DFT results

CrCo3 (space group I4/mmm) by r²SCAN => net magnetization 1.25 μB per atom
B2 CoFe (space group Pm$\bar{3}$m, no. 221), (110) in-plane biaxial strain of +4.5%, no out-of-plane cell relaxation by PBEsol => net magnetization 2.28 μB per atom [experiment: unstrained CoFe (Pm-3m): saturation moment per atom = 2.5 μB (0 K)]